Formula; System; Functional; Remark; Result
gaseous Re(O)H; name: hydridooxorhenium; binary-encounter-Bethe (BEB) theory on G0W0 levels//ωB97X-D3(BJ); "not checked against measurements; a ground state's spin is unsure"; "ionization rate constant K_iz for Maxwellian electrons at T_e = 2 eV 4.7e-16 m³/s; ionization rate constant K_iz for Maxwellian electrons at T_e = 3 eV 3e-15 m³/s; ionization rate constant K_iz for Maxwellian electrons at T_e = 5 eV 1.5e-14 m³/s; ionization rate constant K_iz for Maxwellian electrons at T_e = 10 eV 6.6e-14 m³/s"
gaseous Ge(hmds)(OH); name: (bis(trimethylsilyl)amido)(hydroxo)germanium; binary-encounter-Bethe (BEB) theory on G0W0 levels//ωB97X-D3(BJ); not checked against measurements; "ionization rate constant K_iz for Maxwellian electrons at T_e = 2 eV 8.9e-16 m³/s; ionization rate constant K_iz for Maxwellian electrons at T_e = 3 eV 7.3e-15 m³/s; ionization rate constant K_iz for Maxwellian electrons at T_e = 5 eV 4.8e-14 m³/s; ionization rate constant K_iz for Maxwellian electrons at T_e = 10 eV 2.5e-13 m³/s"
gaseous RuCl2; name: ruthenium dichloride; binary-encounter-Bethe (BEB) theory on G0W0 levels//ωB97X-D3(BJ); not checked against measurements; "ionization rate constant K_iz for Maxwellian electrons at T_e = 2 eV 3e-16 m³/s; ionization rate constant K_iz for Maxwellian electrons at T_e = 3 eV 2.7e-15 m³/s; ionization rate constant K_iz for Maxwellian electrons at T_e = 5 eV 1.8e-14 m³/s; ionization rate constant K_iz for Maxwellian electrons at T_e = 10 eV 9.2e-14 m³/s"
gaseous Co(EtCp)F; name: (ethylcyclopentadienyl)fluorocobalt; binary-encounter-Bethe (BEB) theory on Hartree-Fock orbitals with an ωB97M-V threshold; "not checked against measurements; its ionization threshold is unsure"; "ionization rate constant K_iz for Maxwellian electrons at T_e = 2 eV 4.9e-16 m³/s; ionization rate constant K_iz for Maxwellian electrons at T_e = 3 eV 3.5e-15 m³/s; ionization rate constant K_iz for Maxwellian electrons at T_e = 5 eV 2.1e-14 m³/s; ionization rate constant K_iz for Maxwellian electrons at T_e = 10 eV 1.1e-13 m³/s"
gaseous PtO; name: platinum monoxide; binary-encounter-Bethe (BEB) theory on Hartree-Fock orbitals with an ωB97M-V threshold; not checked against measurements; "ionization rate constant K_iz for Maxwellian electrons at T_e = 2 eV 1.9e-16 m³/s; ionization rate constant K_iz for Maxwellian electrons at T_e = 5 eV 9.9e-15 m³/s"
gaseous MeCN; name: acetonitrile; binary-encounter-Bethe (BEB) theory on G0W0 levels//ωB97X-D3(BJ); not checked against measurements; "ionization rate constant K_iz for Maxwellian electrons at T_e = 2 eV 5.4e-17 m³/s; ionization rate constant K_iz for Maxwellian electrons at T_e = 3 eV 6.5e-16 m³/s; ionization rate constant K_iz for Maxwellian electrons at T_e = 5 eV 5.6e-15 m³/s; ionization rate constant K_iz for Maxwellian electrons at T_e = 10 eV 3.6e-14 m³/s"
gaseous SbMe2(OSiMe3); name: dimethyl(trimethylsiloxo)antimony; binary-encounter-Bethe (BEB) theory on Hartree-Fock orbitals with an ωB97M-V threshold; not checked against measurements; "ionization rate constant K_iz for Maxwellian electrons at T_e = 2 eV 6.3e-16 m³/s; ionization rate constant K_iz for Maxwellian electrons at T_e = 3 eV 4.7e-15 m³/s; ionization rate constant K_iz for Maxwellian electrons at T_e = 5 eV 3e-14 m³/s; ionization rate constant K_iz for Maxwellian electrons at T_e = 10 eV 1.6e-13 m³/s"
gaseous La(SMe)3; name: tris(methanethiolato)lanthanum; binary-encounter-Bethe (BEB) theory on G0W0 levels//ωB97X-D3(BJ); not checked against measurements; "ionization rate constant K_iz for Maxwellian electrons at T_e = 2 eV 1.8e-15 m³/s; ionization rate constant K_iz for Maxwellian electrons at T_e = 3 eV 1.1e-14 m³/s; ionization rate constant K_iz for Maxwellian electrons at T_e = 5 eV 5.8e-14 m³/s; ionization rate constant K_iz for Maxwellian electrons at T_e = 10 eV 2.5e-13 m³/s"
gaseous SnCl3(OCH2CF3); name: trichloro(2,2,2-trifluoroethoxo)tin; binary-encounter-Bethe (BEB) theory on G0W0 levels//ωB97X-D3(BJ); not checked against measurements; "ionization rate constant K_iz for Maxwellian electrons at T_e = 2 eV 2.2e-16 m³/s; ionization rate constant K_iz for Maxwellian electrons at T_e = 3 eV 2.5e-15 m³/s; ionization rate constant K_iz for Maxwellian electrons at T_e = 5 eV 2e-14 m³/s; ionization rate constant K_iz for Maxwellian electrons at T_e = 10 eV 1.3e-13 m³/s"
gaseous Cr(CO)5(N2); name: pentacarbonyl(dinitrogen)chromium; binary-encounter-Bethe (BEB) theory on G0W0 levels//ωB97X-D3(BJ); not checked against measurements; "ionization rate constant K_iz for Maxwellian electrons at T_e = 2 eV 6.6e-16 m³/s; ionization rate constant K_iz for Maxwellian electrons at T_e = 3 eV 4e-15 m³/s; ionization rate constant K_iz for Maxwellian electrons at T_e = 5 eV 2.3e-14 m³/s; ionization rate constant K_iz for Maxwellian electrons at T_e = 10 eV 1.3e-13 m³/s"
gaseous SiH2(NSi2H6); name: (disilylamido)dihydridosilicon; binary-encounter-Bethe (BEB) theory on G0W0 levels//ωB97X-D3(BJ); not checked against measurements; "ionization rate constant K_iz for Maxwellian electrons at T_e = 2 eV 5e-16 m³/s; ionization rate constant K_iz for Maxwellian electrons at T_e = 3 eV 3.7e-15 m³/s; ionization rate constant K_iz for Maxwellian electrons at T_e = 5 eV 2.3e-14 m³/s; ionization rate constant K_iz for Maxwellian electrons at T_e = 10 eV 1.2e-13 m³/s"
gaseous c-C5F8; name: octafluorocyclopentene; binary-encounter-Bethe (BEB) theory on G0W0 levels//ωB97X-D3(BJ); not checked against measurements; "ionization rate constant K_iz for Maxwellian electrons at T_e = 2 eV 5.5e-17 m³/s; ionization rate constant K_iz for Maxwellian electrons at T_e = 3 eV 7.5e-16 m³/s; ionization rate constant K_iz for Maxwellian electrons at T_e = 5 eV 8e-15 m³/s; ionization rate constant K_iz for Maxwellian electrons at T_e = 10 eV 6.4e-14 m³/s"
gaseous PCl2; name: phosphorus dichloride; binary-encounter-Bethe (BEB) theory on G0W0 levels//ωB97X-D3(BJ); not checked against measurements; "ionization rate constant K_iz for Maxwellian electrons at T_e = 2 eV 2.9e-16 m³/s; ionization rate constant K_iz for Maxwellian electrons at T_e = 3 eV 2.3e-15 m³/s; ionization rate constant K_iz for Maxwellian electrons at T_e = 5 eV 1.5e-14 m³/s; ionization rate constant K_iz for Maxwellian electrons at T_e = 10 eV 7.7e-14 m³/s"
gaseous In(MeCp); name: (methylcyclopentadienyl)indium; binary-encounter-Bethe (BEB) theory on G0W0 levels//ωB97X-D3(BJ); not checked against measurements; "ionization rate constant K_iz for Maxwellian electrons at T_e = 2 eV 1.2e-15 m³/s; ionization rate constant K_iz for Maxwellian electrons at T_e = 3 eV 6.9e-15 m³/s; ionization rate constant K_iz for Maxwellian electrons at T_e = 5 eV 3.6e-14 m³/s; ionization rate constant K_iz for Maxwellian electrons at T_e = 10 eV 1.6e-13 m³/s"
gaseous SiOBr2; name: dibromooxosilicon; binary-encounter-Bethe (BEB) theory on G0W0 levels//ωB97X-D3(BJ); not checked against measurements; "ionization rate constant K_iz for Maxwellian electrons at T_e = 2 eV 2.1e-16 m³/s; ionization rate constant K_iz for Maxwellian electrons at T_e = 3 eV 2.1e-15 m³/s; ionization rate constant K_iz for Maxwellian electrons at T_e = 5 eV 1.6e-14 m³/s; ionization rate constant K_iz for Maxwellian electrons at T_e = 10 eV 8.5e-14 m³/s"
gaseous GaCl2(dmae); name: dichloro(2-dimethylaminoethoxo)gallium; binary-encounter-Bethe (BEB) theory on G0W0 levels//ωB97X-D3(BJ); not checked against measurements; "ionization rate constant K_iz for Maxwellian electrons at T_e = 2 eV 4.4e-16 m³/s; ionization rate constant K_iz for Maxwellian electrons at T_e = 3 eV 4.1e-15 m³/s; ionization rate constant K_iz for Maxwellian electrons at T_e = 5 eV 2.9e-14 m³/s; ionization rate constant K_iz for Maxwellian electrons at T_e = 10 eV 1.6e-13 m³/s"
gaseous C2N2; name: cyanogen; binary-encounter-Bethe (BEB) theory on G0W0 levels//ωB97X-D3(BJ); not checked against measurements; "ionization rate constant K_iz for Maxwellian electrons at T_e = 2 eV 3.2e-17 m³/s; ionization rate constant K_iz for Maxwellian electrons at T_e = 3 eV 4.6e-16 m³/s; ionization rate constant K_iz for Maxwellian electrons at T_e = 5 eV 4.5e-15 m³/s; ionization rate constant K_iz for Maxwellian electrons at T_e = 10 eV 3.1e-14 m³/s"
gaseous Ti(NCO)(NMe2)3; name: tris(dimethylamido)(isocyanato)titanium; binary-encounter-Bethe (BEB) theory on G0W0 levels//ωB97X-D3(BJ); not checked against measurements; "ionization rate constant K_iz for Maxwellian electrons at T_e = 2 eV 1.1e-15 m³/s; ionization rate constant K_iz for Maxwellian electrons at T_e = 3 eV 7.6e-15 m³/s; ionization rate constant K_iz for Maxwellian electrons at T_e = 5 eV 4.6e-14 m³/s; ionization rate constant K_iz for Maxwellian electrons at T_e = 10 eV 2.4e-13 m³/s"
gaseous MgMe2; name: dimethylmagnesium; binary-encounter-Bethe (BEB) theory on G0W0 levels//ωB97X-D3(BJ); not checked against measurements; "ionization rate constant K_iz for Maxwellian electrons at T_e = 2 eV 4.5e-16 m³/s; ionization rate constant K_iz for Maxwellian electrons at T_e = 3 eV 3.2e-15 m³/s; ionization rate constant K_iz for Maxwellian electrons at T_e = 5 eV 1.8e-14 m³/s; ionization rate constant K_iz for Maxwellian electrons at T_e = 10 eV 8.3e-14 m³/s"
gaseous AlH2(NEt2); name: (diethylamido)dihydridoaluminium; binary-encounter-Bethe (BEB) theory on G0W0 levels//ωB97X-D3(BJ); not checked against measurements; "ionization rate constant K_iz for Maxwellian electrons at T_e = 2 eV 4.8e-16 m³/s; ionization rate constant K_iz for Maxwellian electrons at T_e = 3 eV 3.9e-15 m³/s; ionization rate constant K_iz for Maxwellian electrons at T_e = 5 eV 2.5e-14 m³/s; ionization rate constant K_iz for Maxwellian electrons at T_e = 10 eV 1.3e-13 m³/s"
gaseous Mo(CO)5(py); name: pentacarbonyl(pyridine)molybdenum; binary-encounter-Bethe (BEB) theory on Hartree-Fock orbitals with an ωB97M-V threshold; "not checked against measurements; its ionization threshold is unsure"; "ionization rate constant K_iz for Maxwellian electrons at T_e = 2 eV 1.5e-15 m³/s; ionization rate constant K_iz for Maxwellian electrons at T_e = 3 eV 7.9e-15 m³/s; ionization rate constant K_iz for Maxwellian electrons at T_e = 5 eV 4e-14 m³/s; ionization rate constant K_iz for Maxwellian electrons at T_e = 10 eV 1.9e-13 m³/s"
gaseous Si(NH2)(OMe)3; name: aminotrimethoxysilane; binary-encounter-Bethe (BEB) theory on G0W0 levels//ωB97X-D3(BJ); not checked against measurements; "ionization rate constant K_iz for Maxwellian electrons at T_e = 2 eV 3.2e-16 m³/s; ionization rate constant K_iz for Maxwellian electrons at T_e = 3 eV 3e-15 m³/s; ionization rate constant K_iz for Maxwellian electrons at T_e = 5 eV 2.1e-14 m³/s; ionization rate constant K_iz for Maxwellian electrons at T_e = 10 eV 1.2e-13 m³/s"
gaseous ZrCl(OH)2; name: chlorodihydroxozirconium; binary-encounter-Bethe (BEB) theory on G0W0 levels//ωB97X-D3(BJ); not checked against measurements; "ionization rate constant K_iz for Maxwellian electrons at T_e = 2 eV 6.8e-16 m³/s; ionization rate constant K_iz for Maxwellian electrons at T_e = 3 eV 4e-15 m³/s; ionization rate constant K_iz for Maxwellian electrons at T_e = 5 eV 2.1e-14 m³/s; ionization rate constant K_iz for Maxwellian electrons at T_e = 10 eV 9.5e-14 m³/s"
gaseous AlBr3(py); name: tribromo(pyridine)aluminium; binary-encounter-Bethe (BEB) theory on G0W0 levels//ωB97X-D3(BJ); not checked against measurements; "ionization rate constant K_iz for Maxwellian electrons at T_e = 2 eV 9.6e-16 m³/s; ionization rate constant K_iz for Maxwellian electrons at T_e = 3 eV 7.6e-15 m³/s; ionization rate constant K_iz for Maxwellian electrons at T_e = 5 eV 4.6e-14 m³/s; ionization rate constant K_iz for Maxwellian electrons at T_e = 10 eV 2.2e-13 m³/s"
gaseous HfCl4(NH3); name: amminetetrachlorohafnium; binary-encounter-Bethe (BEB) theory on G0W0 levels//ωB97X-D3(BJ); not checked against measurements; "ionization rate constant K_iz for Maxwellian electrons at T_e = 2 eV 3.9e-16 m³/s; ionization rate constant K_iz for Maxwellian electrons at T_e = 3 eV 3.9e-15 m³/s; ionization rate constant K_iz for Maxwellian electrons at T_e = 5 eV 2.8e-14 m³/s; ionization rate constant K_iz for Maxwellian electrons at T_e = 10 eV 1.5e-13 m³/s"
gaseous ClO3F; name: fluorotrioxochlorine; binary-encounter-Bethe (BEB) theory on G0W0 levels//ωB97X-D3(BJ); not checked against measurements; "ionization rate constant K_iz for Maxwellian electrons at T_e = 2 eV 2.4e-17 m³/s; ionization rate constant K_iz for Maxwellian electrons at T_e = 3 eV 3.7e-16 m³/s; ionization rate constant K_iz for Maxwellian electrons at T_e = 5 eV 4.1e-15 m³/s; ionization rate constant K_iz for Maxwellian electrons at T_e = 10 eV 3.2e-14 m³/s"
gaseous ZrH2Cl; name: chlorodihydridozirconium; binary-encounter-Bethe (BEB) theory on G0W0 levels//ωB97X-D3(BJ); "not checked against measurements; a structure keeps a stray imaginary mode"; "ionization rate constant K_iz for Maxwellian electrons at T_e = 2 eV 4.8e-16 m³/s; ionization rate constant K_iz for Maxwellian electrons at T_e = 3 eV 3.3e-15 m³/s; ionization rate constant K_iz for Maxwellian electrons at T_e = 5 eV 1.9e-14 m³/s; ionization rate constant K_iz for Maxwellian electrons at T_e = 10 eV 8.3e-14 m³/s"
gaseous ZrCpH3; name: (cyclopentadienyl)trihydridozirconium; binary-encounter-Bethe (BEB) theory on G0W0 levels//ωB97X-D3(BJ); not checked against measurements; "ionization rate constant K_iz for Maxwellian electrons at T_e = 2 eV 7.1e-16 m³/s; ionization rate constant K_iz for Maxwellian electrons at T_e = 3 eV 5.3e-15 m³/s; ionization rate constant K_iz for Maxwellian electrons at T_e = 5 eV 3.1e-14 m³/s; ionization rate constant K_iz for Maxwellian electrons at T_e = 10 eV 1.4e-13 m³/s"
gaseous CHCl2Br; name: bromodichloromethane; binary-encounter-Bethe (BEB) theory on G0W0 levels//ωB97X-D3(BJ); not checked against measurements; "ionization rate constant K_iz for Maxwellian electrons at T_e = 2 eV 2.7e-16 m³/s; ionization rate constant K_iz for Maxwellian electrons at T_e = 3 eV 2.6e-15 m³/s; ionization rate constant K_iz for Maxwellian electrons at T_e = 5 eV 1.8e-14 m³/s; ionization rate constant K_iz for Maxwellian electrons at T_e = 10 eV 9.4e-14 m³/s"
gaseous XeF; name: xenon monofluoride; binary-encounter-Bethe (BEB) theory on G0W0 levels//ωB97X-D3(BJ); not checked against measurements; "ionization rate constant K_iz for Maxwellian electrons at T_e = 2 eV 7.1e-17 m³/s; ionization rate constant K_iz for Maxwellian electrons at T_e = 3 eV 8.1e-16 m³/s; ionization rate constant K_iz for Maxwellian electrons at T_e = 5 eV 6.5e-15 m³/s; ionization rate constant K_iz for Maxwellian electrons at T_e = 10 eV 3.8e-14 m³/s"
gaseous Fe(CO)3(py); name: tricarbonyl(pyridine)iron; binary-encounter-Bethe (BEB) theory on Hartree-Fock orbitals with an ωB97M-V threshold; not checked against measurements; "ionization rate constant K_iz for Maxwellian electrons at T_e = 2 eV 1.1e-15 m³/s; ionization rate constant K_iz for Maxwellian electrons at T_e = 3 eV 5.5e-15 m³/s; ionization rate constant K_iz for Maxwellian electrons at T_e = 5 eV 2.7e-14 m³/s; ionization rate constant K_iz for Maxwellian electrons at T_e = 10 eV 1.3e-13 m³/s"
gaseous tBuSH; name: tert-butanethiol; binary-encounter-Bethe (BEB) theory on G0W0 levels//ωB97X-D3(BJ); not checked against measurements; "ionization rate constant K_iz for Maxwellian electrons at T_e = 2 eV 4.2e-16 m³/s; ionization rate constant K_iz for Maxwellian electrons at T_e = 3 eV 3.3e-15 m³/s; ionization rate constant K_iz for Maxwellian electrons at T_e = 5 eV 2.2e-14 m³/s; ionization rate constant K_iz for Maxwellian electrons at T_e = 10 eV 1.1e-13 m³/s"